First-principles data

With GGA-PBEsol, we obtain for RbInC2O6 in #148 an elastic constant C33 of 54.17 GPa, an elastic constant C44 of 16.20 GPa, a Poisson's ratio (Hill average) of 0.312, a longitudinal speed of sound in a polycrystal of 4.593 km/s, a transverse speed of sound in a polycrystal of 2.401 km/s and an elastic Debye temperature of 331.4 K. With HSE, we obtain for KLiZrF6 in #149 an elastic constant C33 of 32.42 GPa, an elastic constant C44 of 12.40 GPa, a Poisson's ratio (Hill average) of 0.293, a longitudinal speed of sound in a polycrystal of 3.836 km/s, a transverse speed of sound in a polycrystal of 2.077 km/s and an elastic Debye temperature of 271.6 K. With GGA-PBEsol, we obtain for NaCaCdInBr6 in R3 an elastic constant C33 of 29.53 GPa, an elastic constant C44 of 9.01 GPa, a highest zone-centre vibration of the computed cell of 190.3 cm⁻¹, an energy of mixing from NaCa2InBr6 and NaCd2InBr6 in the R3 structure of 6.055 meV/atom, a Poisson's ratio (Hill average) of 0.367 and a longitudinal speed of sound in a polycrystal of 2.913 km/s. With GGA-PBEsol, we obtain for Zr2N2O in #139 an elastic constant C33 of 273.3 GPa, an elastic constant C44 of 17.61 GPa, a Poisson's ratio (Hill average) of 0.385, a longitudinal speed of sound in a polycrystal of 6.967 km/s, a transverse speed of sound in a polycrystal of 3.010 km/s and an elastic Debye temperature of 389.9 K. With GGA-PBEsol, we obtain for SrCdO2 in #166 an elastic constant C33 of 169.4 GPa, an elastic constant C44 of 41.90 GPa, a Poisson's ratio (Hill average) of 0.341, a longitudinal speed of sound in a polycrystal of 5.051 km/s, a transverse speed of sound in a polycrystal of 2.478 km/s and an elastic Debye temperature of 339.1 K. With GGA-PBEsol, we obtain for SrIn2P2 in R-3m an elastic constant C33 of 103.2 GPa, an elastic constant C44 of 33.21 GPa, a Poisson's ratio (Hill average) of 0.240, a longitudinal speed of sound in a polycrystal of 4.595 km/s, a transverse speed of sound in a polycrystal of 2.687 km/s and an elastic Debye temperature of 300.3 K. Calculations on BaCdOTe in #186 with GGA-PBEsol yield an elastic constant C33 of 54.01 GPa, an elastic constant C44 of 19.39 GPa, a Poisson's ratio (Hill average) of 0.310, a longitudinal speed of sound in a polycrystal of 3.401 km/s, a transverse speed of sound in a polycrystal of 1.785 km/s and an elastic Debye temperature of 197.2 K. With GGA-PBEsol, we obtain for InRhF6 in #148 an elastic constant C33 of 85.49 GPa, an elastic constant C44 of 47.14 GPa, a Poisson's ratio (Hill average) of 0.205, a longitudinal speed of sound in a polycrystal of 3.683 km/s, a transverse speed of sound in a polycrystal of 2.243 km/s and an elastic Debye temperature of 312.4 K. Calculations on Hf2VMo2 in #166 with GGA-PBEsol yield an elastic constant C33 of 273.7 GPa, an elastic constant C44 of 55.07 GPa, a Poisson's ratio (Hill average) of 0.358, a longitudinal speed of sound in a polycrystal of 4.412 km/s, a transverse speed of sound in a polycrystal of 2.073 km/s and an elastic Debye temperature of 271.0 K. With GGA-PBEsol, we obtain for BaYZn2Ge2 in #164 an elastic constant C33 of 83.46 GPa, an elastic constant C44 of 39.78 GPa, a Drude plasma energy (mean over directions) of 3.477 eV, a Drude plasma energy (in the basal plane) of 4.005 eV, a Drude plasma energy (along c) of 2.045 eV and a resistivity times mean free path, ρλ (mean over directions) of 17.56 10⁻¹⁶ Ω m². With GGA-PBEsol, we obtain for Sc2IrNi3 in R-3m an elastic constant C33 of 307.9 GPa, an elastic constant C44 of 72.02 GPa, a Poisson's ratio (Hill average) of 0.320, a longitudinal speed of sound in a polycrystal of 5.531 km/s, a transverse speed of sound in a polycrystal of 2.844 km/s and an elastic Debye temperature of 393.9 K. Calculations on MoPb2 in #140 with HSE yield an elastic constant C33 of 239.3 GPa, an elastic constant C44 of 73.43 GPa, a highest zone-centre vibration of the computed cell of 198.7 cm⁻¹, a Poisson's ratio (Hill average) of 0.220, a longitudinal speed of sound in a polycrystal of 4.097 km/s and a transverse speed of sound in a polycrystal of 2.454 km/s.